## Zr₁₂Sn₂TcSiO₃₂ (No. 42)
PBE0 results
density: 6.18 g/cm³
energy above competing phases: 71 meV/atom

## Cu₃Pt₂Ta₂O₁₂ (No. 201)
r2SCAN+U results
formation energy: -1.64 eV/atom

## CdZr₃Se₃S₄ (No. 148), (0001)-oriented surface
r2SCAN+rVV10 results
surface energy: 0.14 J/m2

## C14 W₂Ni₃Si
r2SCAN results
density: 13.17 g/cm³
energy above competing phases: 7 meV/atom
cohesive energy: 6.06 eV/atom
states at Fermi level: 0.66 per eV per atom